When the surface reaction CO2_ads → CO_ads + O_ads on Ru(0001) with 11.8 × 10¹⁴ cm⁻² of preadsorbed O (supercell area of 1.02 nm²) is calculated with r²SCAN+rVV10//rev-vdW-DF2 (remark: not checked against measurements), the ΔE_rxn (species adsorbed separately) is -0.26 eV.
We ran optB88-vdW//rev-vdW-DF2 on *MoO2(CH3)Cl + *H → *MoO2Cl + *CH4 on Mo(321) (remark: this method puts whole depositions too far uphill) and found that its ΔE_rxn (species adsorbed separately) is 0.17 eV.